[r²SCAN] Ti2Sn2ReSe10, sheet: work function φ = 5.77 eV